Computed values

HSE06-D3(BJ)//r²SCAN+rVV10 with a CCSD(T) cluster correction run on SiO₂ (amorphous, OH surface density 4.1/nm²), etch step (*O)SiF3 + COF2(g) → *OCOF + SiF4(g) (COF2 breaking the last Si-O back bond; once the site has reacted with 2 HF), at the Si that starts bonded to F at 1.56, F at 1.57, F at 1.57 and O at 1.60 Å, whose 1.60 Å bond breaks, 1.45 nm² cell (remark: r2SCAN+rVV10 missed its lab check on barriers; one patch of a glass that a learned potential made; one site of one small amorphous model; the surface is metastable, as it has a lower form) finished: E_act (adsorbed reactants → TS) = 1.99 eV, E_TS (relative to separated reactants) = 1.59 eV, E_a,rev (from adsorbed products) = 2.05 eV, effective activation energy E_a,eff (largest rise from any state to any subsequent state, desorption included) = 1.99 eV
RPBE//r²SCAN+rVV10 run on Si(100)-(2×1), with one F on each dimer atom, etch step (*Si)2(*SiF)CF + HF(g) → (*Si)(*SiF)CHF + *SiF (HF breaking the C-Si back bond; C in place of the reacting Si atom), 1.18 nm² cell (remark: r2SCAN+rVV10 missed its lab check on barriers) finished: E_act (adsorbed reactants → TS) = 1.74 eV, E_TS (relative to separated reactants) = 1.75 eV, E_a,rev = 2.06 eV